First-principles data

We ran r²SCAN+rVV10 on the (100) surface of Fe3Pt4Ni2 (space group C2/m) (7.8 Å thin film) (remark: doubtful: the result may have an error that comes from the set-up or the analysis) and found that its largest on-site spin moment is 3.321 μ_B.
When the (010) surface of Y2CrMnO6 (space group P21/c) (5.6 Å thin film) is calculated with HSE06 (remark: not the ground state), the EA is 2.91 eV.
We ran HSE06+BSE on an ultrathin sheet of CdI2-type silicon(IV) sulfide (space group P-3m1) (2 monolayers) and found that its E_b (lowest direct exciton) is 0.618 eV and its photon energy of the first optically allowed exciton resonance is 2.524 eV.
When a Mg_Si center in Si2CN4 (space group Pc) (1 in every 8 substituted) is calculated with PBEsol (remark: doubtful: it relaxed to a cell whose proportions differ from the given one's by over 8%), the substitution energy is 4.49 eV.
We ran PBEsol on the (001) surface of Pt5Ni7 (space group C2/m) (5.5 Å thin film) and found that its net magnetization is 0.58 μB per atom.
When a W_U center in Ba2UMnO6 (space group Fm-3m) (1 in every 4 substituted) is calculated with HISS, the calculated energy gap between occupied and unoccupied states is 2.107 eV, the total magnetic moment per cell is 20 μ_B and the largest on-site spin moment is 4.128 μ_B.
We ran SevenNet-l3i5 (machine-learned potential) on a Va_K× center (site 1 of 2) in K3Ta2PbO9 (space group P-3m1) (30-atom host supercell, chemical potentials taken from the elemental phases) and found that its formation enthalpy is 4.62 eV.
We ran r²SCAN on the (010) surface of CeRuSn (space group C2/m) (4.8 Å thin film) and found that its surface formation energy is 1.15 J/m2.
When RuCo4Ni (space group Amm2) is calculated with PBEsol, the E_form is 0.08 eV/atom.
We ran r²SCAN+rVV10 on a Va_Zn× center in BaZnCr2O8 (space group R-3) (48-site supercell) and found that its total magnetic moment per cell is 2 μ_B and its largest on-site spin moment is 0.110 μ_B.
When a (010) film of Ca3Pd (about 10 Å thick) is calculated with PBEsol, the vacuum work function is 2.71 eV.
We ran PBEsol on the (100) surface of V2AgO6 (space group P-1) (6.9 Å film) (remark: doubtful) and found that its net magnetization is 0.06 μB per atom.
When the (11-20) surface of AcCuTeO6 (space group P312) (5.2 Å film) is calculated with PBEsol, the largest on-site spin moment is 0.000 μ_B.
When a Va_Al× center in ordered Al0.5Ga0.5 (space group R-3m) (biaxial ε_∥ = -1.5% in (0001) ({111} in cubic indices), 32 atoms/cell) is calculated with PBEsol, the mean outward displacement of first-shell atoms from the defect site is -0.065 angstrom and the maximum host-atom displacement is 0.112 angstrom.
When NpB12 (space group Fm-3m) is calculated with PBEsol+SOC (remark: doubtful), the density of states N(E) averaged over approximately E_F ± 0.4 eV is 0.385 states/eV per atom and the largest on-site spin moment is 0.002 μ_B.
We ran LDA+U on a neutral Li interstitial in CdZn4Se4Te (space group Cm) (30-atom cell) and found that its calculated energy gap between occupied and unoccupied states is 0.000 eV.
As measured, undoped CdSe (P63mc) has a band gap of 1.7 eV (bulk). We ran DD-r²SCANH on Fe substituting for Cd in wurtzite CdSe (space group P63mc) (1 in 18) (remark: doubtful) and found that its calculated largest gap near E_F is 1.811 eV and its calculated energy gap between occupied and unoccupied states is 1.811 eV.
We ran PBEsol on AgCu (space group P21/m) and found that its mean atomic volume is 14.1 Å³ per atom.
When a Ce_Y center in scheelite-type yttrium vanadate (space group I41/a) (12.5% Ce doping) is calculated with vdW-DF2, the total magnetic moment per cell is 1.003 μ_B and the largest on-site spin moment is 0.775 μ_B.
When a Va_Ga× center (site 2 of 2) in ZnGa4GeN6 (space group Cm) (36-site supercell) is calculated with HSE06, the calculated largest gap near E_F is 1.119 eV, the calculated energy gap between occupied and unoccupied states is 1.119 eV, the total magnetic moment per cell is 3 μ_B and the largest on-site spin moment is 0.679 μ_B.
When In6GaTe4Se3 (space group Cm) is calculated with LDA, the density of states N(E) averaged over approximately E_F ± 0.4 eV is 0.416 states/eV per atom.
We ran r²SCAN on LaAgCuZn3 (space group P-6m2) and found that its density of states N(E) averaged over approximately E_F ± 0.4 eV is 0.471 states/eV per atom.
We ran r²SCAN on a Mo_Nb center in Cs5Nb2S4Cl9 (space group Immm) (1 in every 4 substituted) and found that its total magnetic moment per cell is 1 μ_B and its largest on-site spin moment is 0.763 μ_B.
When Co6CuAg (space group Pmm2) is calculated with LDA, the net magnetization is 1.22 μB per atom.
We ran PBEsol on the (010) surface of Mg2Rh3In (space group Cmmm) (13.2 Å film) and found that its vacuum work function is 4.38 eV.
We ran HSE06 on a (100) thin film of Ir4Al (roughly 9 Å in thickness, a {310} face of the cubic parent, outermost iridium substituted with cobalt) and found that its calculated band gap is 0.00 eV.
We ran HSE06 on the (10-10) surface of Mg3Pd2Ag3 (space group P-62m) (12.6 Å thin film) and found that its vacuum work function is 3.89 eV.
We ran HSE06 on the (100) surface of ScSbTe (space group I4/mmm) (6.2 Å thin film) and found that its calculated band gap is 0.00 eV.
We ran rVV10 on a Fe_Hg center in hexagonal mercury monoxide (1 in every 12 substituted) (remark: doubtful: the moment doesn't fit the electron count, so bands are partly filled on this k-mesh) and found that its total magnetic moment per cell is 4.764 μ_B and its largest on-site spin moment is 3.553 μ_B.
When the (100) surface of caesium tetrachloroaluminate (CsAlCl4) (space group Pnma) (17.5 Å thin film) is calculated with HSE06, the calculated E_g^dir is 6.628 eV.
When Sm2Ti2O5S2 (space group I4/mmm) is calculated with HSE06, the largest on-site spin moment is 4.936 μ_B.
When a Va_N× center (next to 1 Al, 2 Ga and 1 Sc) in ordered Sc0.5Ga0.25Al0.25N (space group Pm) (32-site supercell) is calculated with r²SCAN+D3(BJ), the total magnetic moment per cell is 1 μ_B and the largest on-site spin moment is 0.090 μ_B.